{"formula": "orthorhombic YTaSi2", "sg": "Pmc21, #26", "xc": "SevenNet-0 (machine-learned potential)", "polycrystalline shear modulus in the Voigt-Reuss-Hill approximation [GPa]": 59.90, "E_Hill [GPa]": 158.6, "Poisson's ratio ν_H in the Hill approximation": 0.324}
{"formula": "trigonal Mo2STe3", "sg": "P-3m1, #164", "case": "P substituting for S, 16.7% P doping", "xc": "rev-vdW-DF2", "unit-cell edge length a [Å]": 3.448, "unit cell dimension c [Å]": 27.23, "average nearest-neighbor distance at the 3-coordinate dopant site [Å]": 2.438, "ΔV/V (per-atom volumes) [%]": 0.189}
{"formula": "tetragonal AgGaS2", "case": "(110) surface plane, 5.9 Å thick layer", "lab value": "bulk AgGaS2 (chalcopyrite, I-42d): band gap = 2.7 eV (298 K)", "xc": "HSE06@PBE", "calculated smallest direct gap [eV]": 2.694}
{"formula": "rhombohedral NaLiTaNbO6", "sg": "R3, #146", "xc": "DFT-PBE", "mean electronic dielectric constant ε_∞": 5.109, "static refractive index n(0) averaged over directions": 2.260, "extraordinary minus ordinary refractive index": -0.042}
{"formula": "Ge3Si7", "sg": "Imm2", "lab value": "Si0.70Ge0.30 (alloy, amorphous): optical gap = 1.5 eV (film, hydrogenated amorphous alloy)", "xc": "DFT-HSE06", "calculated energy gap [eV]": 1.07}
{"formula": "monoclinic GeSi5N8", "sg": "Pm, #6", "xc": "PBE0@PBE", "calculated maximum gap around the Fermi energy [eV]": 6.168, "calculated highest occupied to lowest unoccupied eigenvalue gap [eV]": 6.168}
{"formula": "monoclinic ScCu3In2O6", "sg": "C2/m, #12", "case": "(010) surface plane, 4.9 Å thick layer", "xc": "DFT-PBEsol", "ionization potential [eV]": 4.64}
{"formula": "H16As3PF4", "sg": "Cm", "xc": "PBE+D3(BJ)", "mixing energy relative to H4PF and H4AsF in the P63mc structure [meV atom⁻¹]": 0.150}
{"formula": "tetragonal Co2Pd", "sg": "I4/mmm, #139", "xc": "DFT-PBE", "unit-cell edge length a [Å]": 2.649, "unit cell dimension c [Å]": 10.68}
{"formula": "orthorhombic W2Si3Ge", "sg": "Amm2, #38", "xc": "PET-MAD-S 1.6 (machine-learned potential)", "B_0 [GPa]": 193}
{"formula": "AgCuIn4", "sg": "I422", "xc": "PET-MAD-S 1.6 (machine-learned potential)", "B_0 [GPa]": 60}
{"formula": "orthorhombic Pt2GeSi", "sg": "Pmc21, #26", "case": "(010) surface plane, 12.2 Å thick layer", "xc": "DFT-PBE", "mean nearest-neighbour distance [Å]": 2.419, "film thickness (nucleus to nucleus) [Å]": 10.70, "minimum distance between any two atoms [Å]": 2.338}
{"formula": "tetragonal SrPtGe3", "sg": "I4mm, #107", "case": "(100) surface plane, 4.5 Å thick layer", "xc": "DFT (LDA)", "work function Φ [eV]": 4.28}
{"formula": "hexagonal Sn2SbBr", "sg": "P-6m2, #187", "case": "(11-20) surface plane, 6.4 Å thick layer", "xc": "DFT-HSE06", "work function Φ [eV]": 4.73}
{"formula": "zinc-blende HfC", "sg": "F-43m", "case": "(110) surface, 7.1 Å film", "lab value": "HfC (phase not stated): mean surface energy = 2.13 J/m² (1723 K, multiphase equilibrium)", "xc": "DFT-PBEsol", "remark": "doubtful: it includes the strain energy of another functional's geometry", "surface energy σ [J/m²]": 2.13}
{"formula": "Sn2GeSi", "sg": "P3m1", "case": "neutral Ge interstitial, 32-atom cell, from the pure elements", "xc": "LAK", "remark": "doubtful: it includes the strain energy of another functional's geometry", "energy of formation [eV]": 3.11}
{"formula": "rhombohedral GaAlNAs", "sg": "R3m, #160", "case": "(11-20) surface plane, 7.1 Å thick layer", "xc": "DFT-PBE", "mean nearest-neighbour distance [Å]": 2.039, "film thickness (nucleus to nucleus) [Å]": 6.714, "minimum distance between any two atoms [Å]": 1.854}
{"formula": "trigonal CdZnTe2", "sg": "P3m1, #156", "case": "(11-20) surface plane, 4.5 Å thick layer", "xc": "PBE+D3(BJ)", "calculated energy gap [eV]": 2.73}
{"formula": "CaSiGe", "sg": "R3m", "xc": "PET-OMat-S (machine-learned potential)", "remark": "without LO-TO splitting", "highest phonon wavenumber at q = 0 (without LO–TO splitting) [cm^-1]": 319}
{"formula": "cubic Pb2TiSnO6", "sg": "Fm-3m, #225", "xc": "DFT (LDA)", "B_0 [GPa]": 192}
{"formula": "TiVGe4", "sg": "F222", "case": "(110) surface, 8.5 Å film", "xc": "DFT-PBEsol", "D(E) averaged from about 0.2 eV below to about 0.2 eV above E_F [states/eV per atom]": 0.601, "spin polarization ratio near the Fermi energy [%]": 11.46, "largest on-site spin moment [Bohr magnetons]": 1.213}
{"formula": "fluorite-type PtAl2", "sg": "Fm-3m", "case": "In substituting for Al, 1 in 16", "xc": "DFT-PBEsol", "D(E) averaged from about 0.4 eV below to about 0.4 eV above E_F [states/eV per atom]": 0.387}
{"formula": "monoclinic Hg6SeTe5", "sg": "Cm, #8", "case": "(010) surface plane, 20.5 Å thick layer", "xc": "PBE+D3", "electron affinity (EA) [eV]": 4.69}
{"formula": "Ti2Ga", "sg": "P63/mmc", "case": "neutral Ti vacancy (11-fold site), 36-atom cell", "xc": "DFT (LDA)", "D(E) averaged from about 0.4 eV below to about 0.4 eV above E_F [states/eV per atom]": 1.101}